First-principles data

## low-density a-InGaZnO$_4$ model with ρ = 5.24 g·cm⁻³, Ga atom (bonded to 4 O; to 5 O without the defect; 2.27 Å from the defect) at an O vacancy with one H 3.1 Å away (charge -1; as H on metal; the missing O was bonded to 1 In, 2 Ga and 1 Zn; the metals nearest to the vacant site are Zn at 1.6 Å, In at 2.0 Å, Ga at 2.3 Å, In at 3.2 Å and Ga at 3.4 Å)
r2SCAN results
remark: such values missed their lab check; a learned potential made the glass; it may ionize in a larger cell; metals trap two of the electrons, and in HSE06 such forms are almost never as stable as charge +1; the sign means little, as η is near 1
quadrupole coupling C_Q of ⁷¹Ga: 11.9 MHz
field-gradient asymmetry η: 1

## Si3N4 on the polar faces of GaN, N atom (bonded to 1 N at 1.61 Å and 2 Si at 1.69 to 1.78 Å; 0.0 Å from the defect's centre; 3.6 Å into the amorphous Si3N4 from the interface at the Ga face (0001) of GaN) at an N dangling bond (backed by two Si) (charge +1; 3.6 Å into the amorphous Si3N4 from the interface at the Ga face (0001) of GaN) in a stack
HSE06 results
remark: one small model of the interface
intrinsic-atomic-orbital (IAO) charge of N (ground state): -0.79 e

## a single Ti adatom on W(211)
PBEsol results
distance to the nearest W atom (at its lowest site): 2.55 Å
height above the clean surface's outermost atom (at its lowest site): 1.20 Å
Bader charge (at its lowest site): 0.82 e
magnitude of its Hirshfeld spin moment (at its lowest site): 0.00 μB

## a-Al$_3$O$_3$N, reaction Al-O + HBr → Al-Br + H-O of one molecule with one Al-O bond, at one 1.79 Å bond picked as typical, with the attacked Al bonded to 2 O and 2 N, and the leaving O to 3 Al at angles of 119° and 139° to the bond, in the product
r2SCAN+rVV10 results
remark: a learned potential made the glass; other bonds change too; the molecule falls apart with no barrier
distance from the attacked Al to the leaving O: 3.67 Å
distance from the attacked Al to the molecule's Br: 2.33 Å
distance from the molecule's Br to the transferred H: 2.40 Å
distance from the leaving O to the transferred H: 0.99 Å

## (0001)-oriented β-Si$_3$N$_4$ with 6.0 NH$_2$ and 6.0 NH surface species per nm², band of the twist of NH2 bonded to Hf and Si (mixed with the wag of NH2 bonded to Hf and Si; the higher in wavenumber of 2 such; one mode per cell) at the reacting site after the step N-HfCl2(NH2)* + NH3 → N-HfCl(NH2)2* + HCl (earlier: HfCl4 binds at N-H and loses Cl as HCl, then NH3 replaces the grafted group's Cl with NH2, releasing HCl), cell covering 1.5 square nanometres
PBEsol results
remark: not checked against measurements; the product may have lower forms; rough, from few k-points
infrared intensity (per cell, summed over both in-plane directions): 98 km/mol

## amorphous mixed oxide of indium, gallium and zinc in the atomic proportions 2:1:3, In atom (bonded to 5 O; 2.86 Å from the defect) at interstitial H (charge -1; as H on metal; nearest metals Ga at 1.6 Å, In at 2.1 Å, In at 2.9 Å, Zn at 3.4 Å and Ga at 3.7 Å)
HSE06 on r2SCAN geometries results
remark: such values missed their lab check, which had only other elements; a learned potential made the glass; usually not the lowest form at this charge; includes a lasting rearrangement of the glass; the sign means little, as η is near 1
quadrupole coupling C_Q of ¹¹⁵In: -265 MHz

## GaAs, vacancy-magnesium pair ($\mathrm{V_{As}}$–$\mathrm{Mg_{Ga}}$), charge +1, spin 1/2, about C3v symmetry, nucleus: Mg with 3 As at 2.55 to 2.56 Å, part of the defect, 4.09 Å from the atom with the most spin
PBEsol on HSE06 geometries results
remark: this charge is never the stable one; not fully relaxed
quadrupole coupling eQVzz/h of ²⁵Mg: 15.8 MHz
net spin on the atom (in its Voronoi cell): 0.128 electrons

## V$_2$N [P$\bar{3}$1m], migration of the oxygen interstitial
PBEsol on rescaled r2SCAN geometries results
remark: not checked against measurements
migration barrier for diffusion within the (001) plane (without zero-point energy): 1.75 eV
migration barrier for diffusion within the (001) plane (with zero-point energy from r2SCAN): 1.73 eV

## surface step Rh(acac)3* → Rh(CH$_3$C(O)CHC(CH$_2$)O)(acac)2* + H* on a slab of Rh(211) carrying 11.2 preadsorbed B atoms per nm², 1.78 nm² cell, acac: acetylacetonate
r2SCAN+rVV10//rev-vdW-DF2 results
remark: the same calculation in rev-vdW-DF2 missed its lab check on clean surfaces' barriers; the surface itself rearranges; the slab's lower magnetic state isn't used
activation barrier from the adsorbed reactant: 0.83 eV

## cubic ZrN, zinc replacing zirconium ($\mathrm{Zn_{Zr}}$)
RPBE results
remark: not checked against measurements
isotropic principal value of the elastic dipole (positive if it expands the crystal): -3.0 eV

## one Pb atom on free-standing pristine monolayer 1T-PtS2
HSE06+rVV10 on r2SCAN+rVV10 geometries results
remark: the same calculation in r2SCAN+rVV10 missed its lab check; may not be converged
binding energy (at its deepest site, against the free atom, positive if bound): 1.55 eV
energy relative to the free atom (at the transition state for passing through): 2.10 eV

## amorphous In$_2$O$_3$, O atom (neighbours In at 2.15 Å (which has 6 O), In at 2.20 Å (5 O), In at 2.25 Å (6 O), In at 2.28 Å (6 O)), pristine structure from quench run 6
r2SCAN results
remark: not checked against measurements; a learned potential made the glass
initial-state O 1s binding-energy shift (relative to its element's mean in the defect-free film): 0.26 eV

## cubic AlP, tantalum replacing aluminum ($\mathrm{Ta_{Al}}$), in the q = +2 charge state
r2SCAN results
on-site force constant of Ta (in any direction): 19.4 eV/Å²

## monoclinic HfO2 [P21/c], Sc on Hf's site next to Y on Hf's site, charge -1, spin 1/2, about C1 symmetry, nucleus: O with 1 Sc at 2.15 Å and 2 Hf at 2.17 to 2.22 Å, with the most spin
HSE06 results
remark: this charge is never the stable one
isotropic ¹⁷O hyperfine coupling a: -44.5 MHz
axial ¹⁷O hyperfine coupling b (A∥ = a + 2b): -120 MHz
quadrupole coupling eQVzz/h of ¹⁷O: -14.2 MHz
field-gradient asymmetry η: 0.10
net spin on the atom (in its Voronoi cell): 0.812 electrons
net s spin on the atom (in its PAW sphere): 0.011 electrons

## normal Ge-Ge bond near the interface between Ge(001) and GeO$_2$, 1.1 Å into the Ge from interface 1, total charge 0, reaction: Ge-Ge + HCl → Ge-Cl + H-Ge
RPBE results
remark: one path at one site in one model; may include a change elsewhere in the stack; an end point may not be fully relaxed; the path dips below its end; not checked against measurements
energy of the final state relative to the neutral site alone and HCl in the gas: 2.50 eV

## a shorted capacitor of wurtzite Al0.67Sc0.33N (0001) between Al(111) electrodes, 8 cation planes thick, ordered alloy with zigzag chains of the rarer cation, fcc Al strained to fit the film, abrupt single-domain model, polarized from bottom to top, with one N moved from the film's outermost layer into the electrode at the top interface, one per 55 Å², neutral cell, planes counted from the interface that the polarization points away from
r2SCAN+rVV10 results
remark: not checked against measurements; an electrode reconstructed
defect-induced band shift relative to the Fermi level in cation plane 1: -0.04 eV
defect-induced band shift relative to the Fermi level in cation plane 2: -0.06 eV
defect-induced band shift relative to the Fermi level in cation plane 3: -0.09 eV
defect-induced band shift relative to the Fermi level in cation plane 4: -0.12 eV
defect-induced band shift relative to the Fermi level in cation plane 5: -0.16 eV
defect-induced band shift relative to the Fermi level in cation plane 6: -0.18 eV

## theta-Al$_2$O$_3$, nitrogen replacing oxygen ($\mathrm{N_{O}}$), O site type: 3 × Al at mean 1.79 Å, spin polarization 1 μB at q = 0 and 0 μB at q = -1, metastable minimum used for q = -1
HSE06 results
transition level above valence band (0/-1): 3.27 eV
transition level below conduction band (0/-1): 3.31 eV

## HfO$_2$ (polar orthorhombic, No. 29) doped with Ba and Nb on 6.25% and 12.5% of the cation sites respectively, stress-free, single Hf$_{26}$Nb$_4$Ba$_2$O$_{64}$ special quasirandom structure, lowest-barrier path found without constraints for polarization reversal in 32 formula units
HSE06 on r2SCAN+rVV10 geometries results
remark: the saddle is unconfirmed
theoretical band gap (at the transition state): 4.37 eV

## AlCl3* dissociation to AlCl2* and Cl* on the Al/Sc-terminated Al3Sc(111) surface at a preadsorbed I coverage of 5.2 nm⁻², cell cross-section 1.16 nm^2
RPBE//rev-vdW-DF2 results
remark: the saddle has no imaginary mode on a rigid slab; the layer rearranges into a higher form than its reference, and a lower one may exist
activation barrier from the adsorbed reactant: 0.96 eV

## a-InZnO (In:Zn = 1:1), Zn atom (bonded to 4 O; 3.62 Å from the defect) at an O vacancy with one H 2.2 Å away (charge -1; as H on metal; the missing O was bonded to 2 In and 1 Zn; the metals nearest to the vacant site are Zn at 1.7 Å, In at 1.7 Å, In at 1.9 Å, Zn at 3.1 Å and Zn at 3.5 Å)
HSE06 on r2SCAN geometries results
remark: such values missed their lab check; a learned potential made the glass; it may ionize in a larger cell; metals trap two of the electrons, and in HSE06 such forms are almost never as stable as charge +1
quadrupole coupling C_Q of ⁶⁷Zn: 29.7 MHz

## Hf$_{0.5}$Zr$_{0.5}$O$_2$ (polar orthorhombic, No. 29) doped with Ca and Ta on 3.12% and 6.25% of the cation sites respectively, zero stress, single Zr$_{15}$Hf$_{14}$Ta$_2$CaO$_{64}$ SQS cell, homogeneous polarization switching with polar and spacer layers interchanged
r2SCAN+rVV10 results
remark: this method missed its lab check; another path to the same state is lower; real films switch at far lower fields
intrinsic coercive field from the path's steepest slope (forward): 15.2 MV/cm
intrinsic coercive field from the path's steepest slope (backward): 13.9 MV/cm

## tantalum nitride [P-62m, no. 189], silver substitutional on nitrogen, rich limits set by the pure elements or spontaneous vacancies, ignoring other compounds
optB86b-vdW on r2SCAN geometries results
remark: not checked against measurements; may not be converged with the cell's size
solution energy (Ta-rich, Ag from bulk Ag): 7.49 eV
solution energy (N-rich, Ag from bulk Ag): 10.18 eV

## the aqueous oxidation of the In-P bond of In(OH)2(H2O)-PH2 (a cluster model of InP) by H2O2, 6 further explicit waters, etchant at 1 mol/L, multistep oxidation
r2SCAN-D4/SMD//B3LYP-D4 results
remark: this method missed its lab check; includes the metal's uptake of water; the metal may hold too few waters
Gibbs energy of the reactant complex relative to the separated reactants (25 °C): -34.7 kJ/mol
Gibbs energy of the first transition state relative to the separated reactants (In-O forms and 2 H transfers, 25 °C): -8.8 kJ/mol
Gibbs energy of the intermediate relative to the separated reactants (with the bond whole and a new group other than water on the metal, 25 °C): -27.4 kJ/mol
Gibbs energy of the second transition state relative to the separated reactants (P-O forms, In-P breaks and O-O breaks, 25 °C): 26.5 kJ/mol
Gibbs energy of the product complex relative to the separated reactants (25 °C): -344.9 kJ/mol

## Zn$_7$MgSe$_8$ [F$\bar{4}$3m], palladium at an interstitial site ($\mathrm{Pd_{i}}$), alloy with ordered site occupancies
HSE06 results
remark: a lower state may be missing; a further charge may be stable; this method missed its lab check
highest stable charge: 1 e
lowest stable charge: 0.00 e